Computed values

HfSiO4 (space group I41/amd), vanadium (V, which isn't a vacancy) on Hf's site, charge 0, spin 1/2, about D2d symmetry, nucleus: V with 8 O at 2.05 to 2.17 Å, part of the defect and with the most spin | HSE06 (remark: not checked against measurements) | eQV_zz/h (⁵¹V): -12.9 MHz | asymmetry parameter η: 0.00
rutile GeO2 (space group P42/mnm), vanadium (V, which isn't a vacancy) on Ge's site, charge -1, spin 1, about D2h symmetry, nucleus: V with 6 O at 1.97 Å, part of the defect and with the most spin | r2SCAN on HSE06 geometries (remark: not checked against measurements) | eQV_zz/h (⁵¹V): 9.45 MHz
4H-SiC (space group P63mc), Mg on Si's site next to vanadium (V, which isn't a vacancy) on Si's site, 4H polytype, charge +1, spin 1, on the hexagonal site of Si and the quasi-cubic site of Si, about Cs symmetry, nucleus: V with 4 C at 1.82 to 1.97 Å, part of the defect, 3.82 Å from the atom with the most spin | HSE06 (remark: not checked against measurements) | eQV_zz/h (⁵¹V): 2.58 MHz | asymmetry parameter η: 0.83